First-principles data

rhombohedral Ga₃AlB₃N₇ in R3m, no. 160 by r2SCAN meta-GGA -> average electron effective mass 0.43 m₀
Na2MgZrSe4 in P2/m by mTASK (remark: doubtful) -> average electron effective mass 0.60 m₀
triclinic Al₄Se₄BrClI₂ in P1, no. 1 by r2SCAN+D3(BJ) (remark: doubtful) -> average electron effective mass 0.43 m₀
monoclinic BaMgB₂O₅ in C2, no. 5 by GGA-PBEsol -> average electron effective mass 0.51 m₀
rhombohedral Rb₂K₂BeAsP in R3m, no. 160 by r2SCAN meta-GGA -> average electron effective mass 0.30 m₀
cubic Mg₆GeO₈ in Fm3̄m, no. 225 by MVS -> average electron effective mass 0.37 m₀
hexagonal CsBaCO₃F in P6̄m2, no. 187 by r2SCAN+D4 -> average electron effective mass 0.54 m₀
rhombohedral ordered Cs₀.₅K₀.₅Br in R3̄m, no. 166 by r2SCAN+SOC -> average electron effective mass 0.39 m₀